Calculations on O-vacancy defect near the interface of an amorphous Y2O3 film on amorphous SiO2 (0.7 Å into the amorphous Y2O3 from interface 1, at a site bonded to 1 Si + 3 Y) with HSE06 (remark: one site in one model; a nearby site is lower; a lower state of another sort isn't counted; a lower structure may be missing; this method missed its lab check) yield a (+2/+1) charge transition level above the VBM of amorphous Y2O3 of 1.98 eV, a depth of the (+2/+1) defect level below the conduction band edge of amorphous Y2O3 of 3.18 eV, a (+2/+1) charge transition level above the VBM of amorphous SiO2 of 3.42 eV and a depth of the (+2/+1) defect level below the conduction band edge of amorphous SiO2 of 4.05 eV.